First-principles data

Calculations on a V3NiO(150) slab (space group Cmcm) (no spin) with r²SCAN (remark: perhaps lowered by a distortion) yield a surface energy of 1.9 J/m².
Calculations on the (101) surface of Ba3PtO4 (space group I4/mmm) with r²SCAN yield a surface energy of 0.8 J/m².
Calculations on a Ni2SnI6(01-12) slab (space group R3m) with r2SCAN+rVV10 yield a surface energy of 0.2 J/m².
With r²SCAN, we obtain for the (110) surface of SrTa2O6 (space group Pbcn) a surface energy of 1.0 J/m².
With r²SCAN, we obtain for a Ni7PdSi8(02-1) slab (space group P-1) (no spin) a surface energy of 1.8 J/m².
With r²SCAN, we obtain for the (101) surface of RuSiAsP (space group Pnma) a surface energy of 1.5 J/m².
Calculations on the (100) surface of LiVIr2 (space group Fm-3m) with r2SCAN+rVV10 yield a surface energy of 3.5 J/m².
Calculations on a Co3Al4(11-20) slab (space group R-3m) with r²SCAN yield a surface energy of 2.0 J/m².
With r2SCAN+rVV10, we obtain for the (001) surface of CuGa3As2Te2 (space group P-4m2) a surface energy of 0.6 J/m².
Calculations on a Ce2ZrO6(311) slab (space group Ccce) with r²SCAN yield a surface energy of 0.9 J/m².
With r²SCAN, we obtain for a Fe22GaB6(100) slab (space group Fm-3m) a surface energy of 2.6 J/m².
With r2SCAN+rVV10, we obtain for a LaCo2B2(105) slab (space group I4/mmm) (no spin) a surface energy of 2.2 J/m².
Calculations on a CaYNiGa3(21-1) slab (space group Cm) (no spin) with r²SCAN yield a surface energy of 1.0 J/m².
Calculations on a NbPt(001) slab (space group Pmma) with r²SCAN yield a surface energy of 2.1 J/m².
With r²SCAN, we obtain for the (510) surface of Sc4V6C9 (space group Cm) a surface energy of 1.3 J/m².
Calculations on a CuCoAl2O6(11-20) slab (space group R3) with r2SCAN+U yield a surface energy of 1.8 J/m².
Calculations on a Sc5Pd4Pt5ZnSn4(120) slab (space group I-4) with LDA yield a surface energy of 1.4 J/m².
With r²SCAN, we obtain for a BaSrPd4Si4(112) slab (space group P4/mmm) a surface energy of 0.9 J/m².
Calculations on a Ni12P5(001) slab (space group I4/m) (no spin) with r²SCAN yield a surface energy of 1.6 J/m².
With r2SCAN+rVV10, we obtain for a Tl4TiO4(110) slab (space group I-4) a surface energy of 0.2 J/m².
Calculations on a ZnIn8Al6SiP16(100) slab (space group P-4) with r2SCAN+rVV10 (remark: may be polar) yield a surface energy of 1.0 J/m².
Calculations on the (110) surface of Ru2AlGe (space group Fm-3m) with r²SCAN yield a surface energy of 2.0 J/m².
Calculations on a Ti4Os5Ge(10-1) slab (space group P21/m) with r²SCAN yield a surface energy of 3.1 J/m².
With r²SCAN, we obtain for a TaPt5Si(113) slab (space group P4/mmm) a surface energy of 1.6 J/m².